Calculated properties

compound; space group; case; method; result
Zn2AsN3; Cmc21; temperature: 300; Boltzmann equation in PET-MAD, on a structure that the potential relaxed and DFT didn't; "share of the lattice thermal conductivity that is tunnelling between modes at 300 K by the Boltzmann equation in a learned potential 0.61 %; share of the heat-carrying phonons' scattering that is by four-phonon collisions at 300 K by the Boltzmann equation in a learned potential 5.0 %; free path beyond which half of the heat is carried at 300 K by the Boltzmann equation in a learned potential 300.1 nm; lattice thermal conductivity along a at 300 K by the Boltzmann equation in a learned potential 39.72 W/(m K); lattice thermal conductivity along b at 300 K by the Boltzmann equation in a learned potential 40.54 W/(m K); lattice thermal conductivity along c at 300 K by the Boltzmann equation in a learned potential 42.37 W/(m K)"
indium(II) sulfide; Pnnm, No. 58; -; TASK; calculated excess of the least direct gap over the band gap in TASK 0.01 eV